First-principles data

| Crystal | Case | Functional | Remark | Result |
|---|---|---|---|---|
| β-Si3N4(10-10) with 4.5 NH2 and 4.5 NH per nm² | etch step (*N)SiF3 + H2O(g) → *NH + SiF3(OH)(g) (H2O breaking the last Si-N back bond; once the site has reacted with 2 HF; the site also has a dative bond to *NH2), 1.32 nm² cell | r2SCAN+rVV10 | charges from the smooth valence density | Bader charge on the reacting Si in the TS 3.25 e; Bader charge on the reacting O in the TS -1.43 e; Bader charge on the reacting H in the TS 0.63 e |
| α-cristobalite SiO2(101) with 4.9 OCH3 per nm² | etch step (*O)3Si(OCH3) + HF(g) → (*O)3SiF + CH3OH(g) (HF replacing OCH3), 1.63 nm² cell | r2SCAN+rVV10 | charges from the smooth valence density | Bader charge on the reacting Si in the TS 3.25 e; Bader charge on the reacting O in the TS -1.35 e; Bader charge on the reacting F in the TS -0.81 e; Bader charge on the reacting H in the TS 0.69 e |